| compound | symmetry | case | theory | remark | ΔE_sub [eV] |
|---|---|---|---|---|---|
| MgCdZnO3 | P21/m | Cu substituting for Cd, 1 in 4 | r²SCAN | - | 1.3 |
| Cs2AgYCl6 | Fm-3m | Ba substituting for Y, 1 in 4 | MACE-MPA-0 (machine-learned potential) | - | 1.6 |
| monoclinic ordered Si0.5Ge0.5 | P2/m | Bi substitutional on Ge (BiGe) (next to 1 Ge and 3 Si), 1 in 12 | r²SCAN | doubtful: it includes the strain energy of another functional's geometry | 1.8 |
| tetragonal ThGeSe | I4/mmm | Ga substitutional on Ge (GaGe), 1 in 10 | PET-MAD-S 1.6 (machine-learned potential) | - | 0.5 |